First-principles data

Formula  System  Theory  Remark  ¹¹⁵In nuclear quadrupole coupling constant (C_Q) [MHz]
amorphous InGaZnO4 of low density (5.24 g/cm³)  In atom (bonded to 5 O at 2.07 to 2.14 Å), defect-free, quenched sample 4  HSE06 on r²SCAN geometries  such values missed their lab check, which had only other elements; a learned potential made the glass  157